We ran collision-limit rate theory on ωB97M-V//ωB97X-D3(BJ) on the gas-phase ligand exchange TiF4 + AlI3 → TiF3I + AlFI2 (remark: not checked against measurements; no saddle was found, and the real rate may be far lower) and found that its upper bound on log₁₀(k_∞/k_coll) at 100 °C is -0.5, its upper bound on log₁₀(k_∞/k_coll) at 200 °C is -0.3, its upper bound on log₁₀(k_∞/k_coll) at 300 °C is -0.2 and its upper bound on log₁₀(k_∞/k_coll) at 400 °C is -0.1.

We ran collision-limit rate theory on ωB97M-V//ωB97X-D3(BJ) on MoO2F2 + HCOOH → MoO2(HCOO)F + HF (gas-phase protonolysis) (remark: this method missed its lab check on rates; no saddle was found, and the real rate may be far lower; a second search found a slower path, over a saddle) and found that its upper bound on log₁₀(k_∞/k_coll) at 100 °C is -3.5, its upper bound on log₁₀(k_∞/k_coll) at 200 °C is -3.1, its upper bound on log₁₀(k_∞/k_coll) at 300 °C is -2.8 and its upper bound on log₁₀(k_∞/k_coll) at 400 °C is -2.5.

When the protonolysis channel of the gas-phase Al(CH3)2Cl + (CH3)2NNH2 reaction leading to Al(CH3N(CH3)NH)(CH3)2 + HCl is calculated with collision-limit rate theory on ωB97M-V//ωB97X-D3(BJ) (remark: this method missed its lab check on rates; no saddle was found, and the real rate may be far lower; the pair may be trapped as a complex), the upper bound on log₁₀(k_∞/k_coll) at 100 °C is -10.9, the upper bound on log₁₀(k_∞/k_coll) at 200 °C is -8.9, the upper bound on log₁₀(k_∞/k_coll) at 300 °C is -7.6 and the upper bound on log₁₀(k_∞/k_coll) at 400 °C is -6.7.

When the exchange reaction ScBr3(g) + Al(CH3)3(g) → Sc(CH3)Br2(g) + Al(CH3)2Br(g) is calculated with collision-limit rate theory on ωB97M-V//ωB97X-D3(BJ) (remark: not checked against measurements; no saddle was found, and the real rate may be far lower; the pair may be trapped as a complex), the upper bound on log₁₀(k_∞/k_coll) at 100 °C is -4.3, the upper bound on log₁₀(k_∞/k_coll) at 200 °C is -3.1, the upper bound on log₁₀(k_∞/k_coll) at 300 °C is -2.3 and the upper bound on log₁₀(k_∞/k_coll) at 400 °C is -1.7.

We ran collision-limit rate theory on ωB97M-V//ωB97X-D3(BJ) on the protonolysis channel of the gas-phase RhCl(CO)2 + (CH3)3CNH2 reaction leading to Rh((CH3)3CNH)(CO)2 + HCl (remark: this method missed its lab check on rates; no saddle was found, and the real rate may be far lower; the pair may be trapped as a complex) and found that its upper bound on log₁₀(k_∞/k_coll) at 100 °C is -12.1, its upper bound on log₁₀(k_∞/k_coll) at 200 °C is -9.9, its upper bound on log₁₀(k_∞/k_coll) at 300 °C is -8.5 and its upper bound on log₁₀(k_∞/k_coll) at 400 °C is -7.5.

We ran collision-limit rate theory on ωB97M-V//ωB97X-D3(BJ) on the exchange reaction ZrF4(g) + AlI3(g) → ZrF3I(g) + AlFI2(g) (remark: not checked against measurements; no saddle was found, and the real rate may be far lower; the pair may be trapped as a complex) and found that its upper bound on log₁₀(k_∞/k_coll) at 100 °C is -0.2, its upper bound on log₁₀(k_∞/k_coll) at 200 °C is -0.1, its upper bound on log₁₀(k_∞/k_coll) at 300 °C is -0.1 and its upper bound on log₁₀(k_∞/k_coll) at 400 °C is -0.1.

When the metathesis reaction AlCl3(g) + SiH3N(CH3)2(g) → Al(N(CH3)2)Cl2(g) + SiH3Cl(g) is calculated with collision-limit rate theory on ωB97M-V//ωB97X-D3(BJ) (remark: not checked against measurements; no saddle was found, and the real rate may be far lower; the pair may be trapped as a complex), the upper bound on log₁₀(k_∞/k_coll) at 100 °C is -2.1, the upper bound on log₁₀(k_∞/k_coll) at 200 °C is -1.8, the upper bound on log₁₀(k_∞/k_coll) at 300 °C is -1.6 and the upper bound on log₁₀(k_∞/k_coll) at 400 °C is -1.5.

When the exchange reaction Nb(CH3)3Cl2(g) + BH3(g) → NbH(CH3)3Cl(g) + BH2Cl(g) is calculated with collision-limit rate theory on ωB97M-V//ωB97X-D3(BJ) (remark: not checked against measurements; no saddle was found, and the real rate may be far lower; the pair may be trapped as a complex), the upper bound on log₁₀(k_∞/k_coll) at 100 °C is -7.7, the upper bound on log₁₀(k_∞/k_coll) at 200 °C is -5.7, the upper bound on log₁₀(k_∞/k_coll) at 300 °C is -4.4 and the upper bound on log₁₀(k_∞/k_coll) at 400 °C is -3.5.

When the exchange reaction Ti(CH3)Cl3(g) + BH3(g) → TiH(CH3)Cl2(g) + BH2Cl(g) is calculated with collision-limit rate theory on ωB97M-V//ωB97X-D3(BJ) (remark: not checked against measurements; no saddle was found, and the real rate may be far lower; the pair may be trapped as a complex), the upper bound on log₁₀(k_∞/k_coll) at 100 °C is -10.3, the upper bound on log₁₀(k_∞/k_coll) at 200 °C is -7.9, the upper bound on log₁₀(k_∞/k_coll) at 300 °C is -6.3 and the upper bound on log₁₀(k_∞/k_coll) at 400 °C is -5.1.